Compound  Symmetry  Functional  Resistivity–mean free path product along the worst axis [×10⁻¹⁶ Ω m²]
Y₂RhIrAl  Imm2  r²SCAN  33.2
CaIrIn₃  Pnma  r²SCAN  33.8
Lu2Pd2In  P4/mbm  r²SCAN  23.2
D022 TaPd₃  -  r²SCAN  17.8